Simulation summary

| formula | symmetry | theory | result |
|---|---|---|---|
| V2AlC MAX phase | P63/mmc | GGA-PBEsol | phonon-limited resistivity along the most conductive direction at 300 K 12.26 micro-ohm cm; maximum-to-minimum directional resistivity ratio 3.99; Ziman resistivity ρ_e-ph at T = 77 K 0.89 micro-ohm cm; temperature coefficient of the phonon-limited resistivity at 300 K 0.46 % per K; Drude relaxation time at 300 K 18.8 fs; ħω_p (PBEsol) 3.99 eV |
| ZrTi3As2 | I4mm | r2SCAN meta-GGA | phonon-limited resistivity along the most conductive direction at 300 K 17.98 micro-ohm cm |